Within r2SCAN, Ag substituting for Si in alpha-quartz SiO2 (net spin 0 μB at charge -1 and 1 μB at charge -2) (remark: a lower electronic state was found; such values missed their lab check) is found to have a 0 K emission peak width (FWHM) for capture of a CBM electron by the -1 charge state of 0.50 eV and an emission linewidth at 0 K for hole capture by the -2 charge state of 0.50 eV.
Within rev-vdW-DF2, the reaction HfH(NH2)Cl* → HfH(NH2)* + Cl* on Hf/N-terminated HfN(100) (remark: this method puts whole depositions too far uphill) is found to have an energy of reaction with all species adsorbed separately of 0.41 eV.
Within LDA on r2SCAN+rVV10 geometries, a shorted capacitor of polar (Pca21) HfO2 (111) between Ru(0001) electrodes (6 cation planes thick, hcp Ru strained to fit the film, abrupt single-domain model, polarization counted from cubic fluorite, with 1/2 N added for each outermost cation at its top interface) (remark: not checked against measurements; such voltages were far off in lab checks, mostly with the wrong sign) is found to have an internal bias voltage at zero displacement field (top minus bottom electron barrier height) of 0.23 V.
Within r2SCAN, an O atom (bonded to 3 In; 2.94 Å from the defect) at an O vacancy holding one H (charge -1; as H on metal; the missing O was bonded to 2 In and 1 Ga; nearest metals In at 1.8 Å, In at 1.8 Å, Ga at 2.1 Å, In at 3.1 Å and Ga at 3.2 Å) in amorphous multicomponent oxide with In, Ga and Zn cations in a mole ratio of 4:2:3 (remark: not checked against measurements; a learned potential made the glass; it may ionize in a larger cell; metals trap two of the electrons, and in HSE06 such forms are almost never as stable as charge +1; without the cell's charged background, about 0.2 eV higher per unit of positive charge; with the core hole its sign may differ) is found to have an initial-state ΔBE(O 1s) vs. the O mean in the defect-free film of -0.32 eV and a defect-induced initial-state shift in the O 1s binding energy of the same atom of 0.05 eV.
Within HSE06, a Hf atom (bonded to 6 O at 2.04 to 2.17 Å; 2.1 Å from the defect's centre; 1.6 Å into the monoclinic HfO2 from the interface) at an O vacancy (charge +2; 0.7 Å into the monoclinic HfO2 from the interface) in a stack of monoclinic-phase (001) HfO2 on top of a-SiO2 (remark: one small model of the interface) is found to have a ground-state intrinsic atomic orbital charge q_IAO of Hf of 1.58 e.
Within DD-RSH-CAM, Ag substituting for Zn in S3 Se1 Zn4 [P-43m] (an ordered alloy) (remark: a charge may not be stable; a further charge may be stable; a lower state may be missing; this method missed its lab check) is found to have a highest stable charge state of 1 e and a lowest thermodynamically stable charge state of -1 e.
Within binary-encounter-Bethe (BEB) theory on G0W0 levels//ωB97X-D3(BJ), gaseous La(NEtMe)2(OH) (name: bis(ethylmethylamido)(hydroxo)lanthanum) (remark: not checked against measurements) is found to have a maximum total electron ionization cross section σ_max of 32.7 Å² and an electron energy at the peak of the ionisation cross section of 72 eV.
Within ωB97M-V//r2SCAN+rVV10, SiH3(NMe2) adsorbed on Ge(100)-(2×1), with one SH and one H on each dimer, and every SH on the same side of the row (coverage 0.78 per nm², reacted: SiC2H10N (with H from the surface, unbound)) (remark: not checked against measurements; other products may be lower) is found to have a ΔE_ads, reactive, from the gas phase (exothermic < 0) of -0.43 eV.
B replacing Si at the (103)[010] STGB in C11b WSi2 (one solute atom per 1.00 nm²) was studied in r2SCAN (remark: not checked against measurements), where its surface binding energy of the solute with respect to a substitutional site in bulk WSi2, most stable site on either fracture surface, negative for binding equals -0.55 eV.
Within r2SCAN, Mo substituting for Ni at the coincidence interface of NiAl(110) with bcc Ta(110) (one solute atom per 0.70 nm², matched at 2:3 surface cells, rotated by 0°, Ta strained by 0.1% and 0.1%) (remark: not checked against measurements; an idealized interface, with no sites tried inside the Ta; the conductor would break within itself first) is found to have a substitutional-solute segregation energy to the NiAl fracture surface from bulk NiAl (negative for favorable segregation) of -0.10 eV.
Within HSE06 + one-dimensional multiphonon theory, C on Si's site next to Hf on Si's site in β-Si3N4 [P63/m] (net spin 1 μB at charge +1 and 0 μB at charge 0, in a metastable form at charge 0) (remark: from an extrapolated curve; such values missed their lab check badly, and real capture can be far faster) is found to have a direct MPE hole capture cross section at 300 K (initial charge 0) of 1.2e-14 cm², a direct MPE hole capture cross section at 150 K (initial charge 0) of 1.7e-14 cm², a direct MPE hole capture cross section at 450 K (initial charge 0) of 9.3e-15 cm², a nonradiative hole capture coefficient at 300 K, direct multiphonon emission, for a centre initially in charge state 0 of 1.4e-07 cm³/s and an activation energy of the hole capture cross section near 300 K for charge state 0 of -0.01 eV.
Nb on Ag's site at the 1/2⟨110⟩ edge dislocation in Ag [Fm-3m] (Burgers vector 1/2⟨110⟩, line along ⟨112⟩, glide plane (111), one defect per 9.9 Å of line) was studied in PBEsol, where its dNN(Nb) at the dislocation core equals 2.80 Å, its q_Löwdin(Nb) at the dislocation core equals -0.27 e, its core-centre distance of the minimum-energy site equals 5.6 Å and its excess Voronoi volume of the lowest-energy site, evaluated in the undecorated dislocation core equals -1.2 %.
Within r2SCAN ΔSCF on HSE06 geometries, an N atom (bonded to 3 Si at 1.75 to 1.86 Å; 3.3 Å from the defect's centre; 2.8 Å into the amorphous Si3N4 from the interface at the N face (000-1) of GaN) at interstitial H (charge +1; 0.2 Å into the amorphous Si3N4 from the interface at the N face (000-1) of GaN) in a stack of Si3N4 on the polar faces of GaN (remark: atoms' shifts narrowly missed their lab check; one small model of the interface) is found to have a N 1s core-level shift relative to the same atom in the defect-free structure of 0.31 eV.
The band of the Hf-O stretch of O bonded to C and Hf (mixed with the motion of the slab's own bonds; skeletal bend at Al bonded to six O; 2 modes per cell) at the reacting site after the step O-H* + Hf(OMe)4 → O-Hf(OMe)3* + MeOH on surface-hydroxylated α-Al2O3(0001) with bridge-bonded OH at an areal density of 15.3 nm⁻² (1.4 nm² cell) was studied in PBEsol (remark: the product may have lower forms), where its d_avg of the bonds involved in the stretching mode equals 1.999 Å.
Within ωB97M-V//ωB97X-D3(BJ), the gas-phase formation of AlH(CH3)(OOH) and CH4 from AlH(CH3)2 and H2O2 by protonolysis is found to have a quantum tunnelling correction factor at 100 °C from the Eckart model for the highest transition state of 1, a quantum tunnelling correction factor at 200 °C from the Eckart model for the highest transition state of 1, a quantum tunnelling correction factor at 300 °C from the Eckart model for the highest transition state of 1 and a quantum tunnelling correction factor at 400 °C from the Eckart model for the highest transition state of 1.
Within ωB97X-D3(BJ), gaseous W(HCOO)(CH3)5 is found to have an electric dipole moment of 0.72 D.